First-principles data

(NH₄)₂NbOF₅ [C2/c] | r²SCAN+rVV10 | average Bader charge of N: -1.17 e | average Bader charge of H: 0.51 e | average Bader charge of Nb: 2.99 e | average Bader charge of O: -1.04 e | average Bader charge of F: -0.74 e
Ta₃NbRu [C2/m] | r²SCAN | electronic density of states at the Fermi level N(E_F): 0.52 per eV per atom
BaAgIn2 [R-3m] | r²SCAN | abs. cross section per particle volume (small sphere in water, 400–700 nm): 18 μm²/μm³ | abs. cross section per particle volume (small sphere in water, 700–1350 nm): 8.6 μm²/μm³
CoRh3As4 [Pm] | r²SCAN | electronic density of states at the Fermi level N(E_F): 0.29 per eV per atom